DFT results

compound  symmetry  system  theory  remark  result
amorphous 1:2:1 indium-gallium-zinc oxide  -  O atom (bonded to 2 In and 2 Zn; 2.87 Å from the defect) at an O vacancy holding two H (charge 0; as two H on metals; the missing O was bonded to 2 Ga and 1 Zn; nearest metals Zn at 1.7 Å, Ga at 1.9 Å, Ga at 2.1 Å, Ga at 3.1 Å and Zn at 3.3 Å)  HSE06 on r2SCAN geometries  such values missed their lab check; a learned potential made the glass  C_Q (e²qQ/h) of ¹⁷O 4.28 MHz
alpha-quartz germanium dioxide  -  F(O)–v(Ge) complex, charge 0, spin 1/2, about C1 symmetry, nucleus: F with 1 Ge at 1.71 Å, part of the defect, 2.91 Å from the atom with the most spin  PBEsol on HSE06 geometries  -  ∫(ρ↑ − ρ↓) dV over the atom's Voronoi cell 0.000 electrons
wurtzite aluminum nitride  -  Hf(Al)–v(Al) complex, charge +1, spin 3/2, about Cs symmetry, nucleus: Hf with 4 N at 1.96 to 2.07 Å, part of the defect, 4.47 Å from the atom with the most spin  DD-PBE0 on HSE06 geometries  the ground state is unsure  ∫(ρ↑ − ρ↓) dV over the atom's Voronoi cell -0.006 electrons
OH-terminated amorphous SiO2 (4.1 OH nm⁻²)  -  band of the O-H stretch of hydrogen-bonded OH bonded to Si (mixed with the O-H stretch of weakly hydrogen-bonded OH bonded to Si; the higher in wavenumber of 2 such; one mode per cell) at the reacting site before the step O-H* + O-Si(nPr)Cl2* → (O)2Si(nPr)Cl* + HCl (earlier: Si(nPr)Cl3 binds at O-H and loses Cl as HCl), cell area 1.5 nm²  DFT-PBEsol  one small patch, and a learned potential made the glass  avg. bond length (stretching bonds) 0.981 Å
amorphous In-Zn-O with In:Zn = 2:1  -  O atom (neighbours Zn at 2.05 Å (which has 4 O), In at 2.09 Å (5 O), In at 2.22 Å (6 O), In at 2.22 Å (6 O); 3.5 Å from the defect) at an O vacancy holding one H (charge -1; as H on metal; the missing O was bonded to 2 In and 1 Zn; nearest metals In at 1.4 Å, In at 2.0 Å, Zn at 3.1 Å, Zn at 3.2 Å and In at 3.7 Å)  r2SCAN ΔSCF  not checked against measurements; a learned potential made the glass; metals trap two of the electrons, and in HSE06 such forms are almost never as stable as charge +1; includes a lasting rearrangement of the glass; without the cell's charged background, about 0.2 eV higher per unit of positive charge  ΔEB(O 1s) with respect to the pristine-film O average 0.09 eV
a 4-atom Rh cluster on bare α-MoO3(010)  -  lowest form found, unreacted with the surface  HSE06+D3(BJ)//r2SCAN+rVV10  the same calculation in r2SCAN+rVV10 missed its lab check; an atom lies within the surface; includes a change of depth between the clusters  E_2 + E_2 − EN (adsorbed clusters, N the total number of atoms) 1.12 eV
monoclinic (P21/c) Hf0.5Zr0.5O2 with Sc on 12.5% of the cation sites and W on 6.25% of the cation sites  -  stress-free, one quasi-random Hf13Zr13Sc4W2O64 cell  DFT-r2SCAN  -  orientationally averaged static dielectric constant, clamped cell 19.9; smallest principal static relative permittivity, strain-clamped 16.1; median principal value of the static relative permittivity tensor, constant strain 20.7; largest principal static dielectric constant at fixed strain 22.9
splitting of an adsorbed O2 molecule into 2 O adatoms on O-precovered Rh(211), initial O coverage 7.5 nm⁻²  -  surface cell area 1.07 nm²  harmonic transition-state theory on rev-vdW-DF2  this method missed its lab check on clean surfaces' barriers; the layer rearranges into a higher form than its reference, and a lower one may exist; no saddle, as the path falls straight to the products  common logarithm of the rate constant of the back reaction in s⁻¹ per site, at 300 °C and unit coverages 0.9
amorphous 1:4:1 indium-gallium-zinc oxide  -  Ga atom (bonded to 4 O at 1.81 to 1.91 Å), pristine, quenched model 4  LAK on r2SCAN geometries  such values missed their lab check; a learned potential made the glass  NQCC C_Q for Ga-71 -24.4 MHz
wurtzite gallium nitride  P63mc, no. 186  Li(Ga)–Be(i) complex, charge +1, spin 1/2, about Cs symmetry, nucleus: Ga with 4 N at 1.93 to 1.95 Å, 1.95 Å from the atom with the most spin, mean of 2 alike  PBEsol on HSE06 geometries  the isotropic part lacks core polarization  ⁶⁹Ga isotropic hyperfine coupling -65.4 MHz; ⁶⁹Ga anisotropic hyperfine parameter b (A∥ = a + 2b) 2.53 MHz
otherwise H-covered Si(110)  -  band of the antisymmetric Ge-Cl stretch of Cl bonded to Ge (2 modes per cell) at the reacting site after the step GeCl4(g) → GeCl3* + Cl* (at two bonded surface atoms (bare Si and bare Si)), 1.3 nm² cell  r2SCAN+rVV10  the product may have lower forms  intensity-weighted band center in the harmonic approximation 397 cm⁻¹; harmonic frequency with H replaced by D 396 cm⁻¹
polar orthorhombic (Pca21) Hf0.5Zr0.5O2 with Y on 9.38% of the cation sites and V on 9.38% of the cation sites  -  stress-free, one quasi-random Hf13Zr13Y3V3O64 cell, lowest unconstrained path found for polarization reversal in 32 formula units  HSE06 on r2SCAN+rVV10 geometries  the polar phase is strongly distorted  theoretical bandgap energy (at the transition state) 3.54 eV
amorphous Ga-Zn oxide (Ga:Zn = 5:1)  -  O atom (bonded to 2 Ga and 2 Zn; 2.87 Å from the defect) at interstitial H (charge +1; as a hydroxyl; nearest metals Ga at 2.4 Å, Ga at 2.5 Å, Ga at 2.9 Å, Ga at 3.0 Å and Ga at 3.0 Å)  HSE06 on r2SCAN geometries  such values missed their lab check; a learned potential made the glass; the sign means little, as η is near 1  C_Q (e²qQ/h) of ¹⁷O 2.27 MHz
protonolysis reaction Ti(CH3)Cl3 + CH3CH(CH3)OH → Ti(CH3CH(CH3)O)Cl3 + CH4 in the gas phase  -  -  ωB97X-D3(BJ)  -  change in entropy from reactants to products at 298 K and 1 bar -30.2 J/(mol K); ΔZPE_rxn 0.8 kJ mol⁻¹
Ta_1 on monolayer MoSe2  -  -  rev-vdW-DF2  the same calculation in r2SCAN+rVV10 missed its lab check on barriers; a closer site of lower spin may have been missed; the adatom is metastable, as it's lower once it enters or rearranges the surface; it may sink or react before it hops  Ea for hopping along the fast-diffusion direction 0.719 eV
excess oxygen atom in a-W64B20N16  -  ensemble average over cells  DFT-r2SCAN  not checked against measurements; a most stable site has a host atom moved to another place, and a lower one may have been missed; a learned potential made the glass  zero-point correction to the solution energy at the most stable site (from triplet O2 gas) 0.04 eV